First-principles data

crystal & case & functional & remark & overall reaction energy per atom removed [eV] \\
\hline
fluorine-terminated m-ZrO₂(1̄11) with a F surface density of 18.0 nm⁻² & reaction Zr* + 4 F* + 2 SiCl4(g) → Zr vacancy + ZrF2Cl2(g) + 2 SiFCl3(g) at a top Zr atom (originally bonded to already come out onto the surface, 6.4 Å from its site, and has 6 F), rebuilt surface structure, A_cell = 1.33 nm² & HSE06-D3(BJ)//r²SCAN+rVV10 & r2SCAN+rVV10 missed its lab check on which materials etch; the surface has many rebuilt forms, and lower ones may exist; the surface is metastable, as it has a lower form & 1.88 \\
LaF3(0001) & reaction La* + 3 F* + 2 iPrOH(g) → La vacancy + LaF(OiPr)2(g) + 2 HF(g) at a top La atom (originally bonded to 9 F), 1.33 nm² cell & RPBE//r²SCAN+rVV10 & r2SCAN+rVV10 missed its lab check on which materials etch & 4.44 \\